DFT results

Ge-I, Al_Ge–F_i complex, lowest formation energy configuration for each q; r2SCAN; lowest eigenvalue of the elastic dipole tensor in charge state 0 (positive for lattice expansion): 5.3 eV; second-largest principal component of the elastic dipole tensor for charge state 0 (positive if the defect expands the lattice): 5.4 eV; highest principal component of the elastic dipole tensor, P_max (charge state 0, positive for expansion of the host): 13.5 eV
Cl at the Σ13 (31-40)[0001] symmetric tilt grain boundary in hcp Ru, one solute atom per 0.83 nm²; PBEsol (remark: only its sign in r2SCAN was checked against measurements); Rice-Wang strengthening energy per solute atom (positive = strengthening, negative = embrittling), solute in its most stable site on either fracture surface: -4.50 eV
near-interfacial V_Si center in a Si2N2O-on-Si(001) stack, site with 4 bonded Si neighbours, 9.0 Å into Si from interface 2; HSE06 (remark: one site in one model; the defect moves or rebonds away from this site; a broken-symmetry spin state; this method missed its lab check; includes rebonding); vertical charge transition level above the Si VBM (charge 0 → -1): 0.99 eV; E(q = -1, geometry of q = 0) − E(q = -1, relaxed geometry): 0.36 eV; vertical charge transition level above the Si VBM (charge -1 → 0): 0.41 eV; E(q = 0, geometry of q = -1) − E(q = 0, relaxed geometry): 0.22 eV; total mass-weighted displacement, 0/-1: 7.8 amu^½ Å
cubic BN, Gd_B; r2SCAN with HSE06 band edges; upper limit of the stable charge-state range: 2 e; lowest charge state that is stable: 0.00 e